Calculated properties

At the SCAN+rVV10 level, KAuTe2 in P4/mbm, No. 127 shows a me* of 0.57 m₀.